According to DFT-r2SCAN, SnPbSi4C3Ge3 (Cm) has an average distance from Sn to its 2 nearest neighbors of 2.172 Å and an average distance from Pb to its 2 nearest neighbors of 2.441 Å.

According to DFT-r2SCAN, SnPb3Si4C5Ge3 (Pm, #6) has an average distance from Sn to its 2 nearest neighbors of 2.172 Å and an average distance from Pb to its 2 nearest neighbors of 2.325 Å.

According to DFT-PBEsol, CaSnTa2O7 (Imma, #74) has an average distance from Sn to its 2 nearest neighbors of 2.309 Å.